compound  symmetry  case  functional  remark  result
rhombohedral Pb2NCl  R-3m  -  DFT (LDA)  -  DOS near E_F (about ±0.2 eV) 0.124 states/eV per atom; Hill-averaged shear modulus G_H 27.16 GPa; E_VRH 72.31 GPa; C11 99.80 GPa; C12 43.38 GPa; C13 59.21 GPa
tetragonal VWO5  I4mm  lattice fixed to that of HfWO5  DFT (PBE)  -  net magnetization 0.14 μ_B/atom
GeSiC2  R3m  -  DFT (PBEsol)  without LO-TO splitting  top zone-centre optical mode 803 cm-1
orthorhombic Fe3NiB2  Cmcm  +2% (001) biaxial strain, out-of-plane dimension fixed  DFT (r2SCAN)  -  net magnetization 1.23 μ_B/atom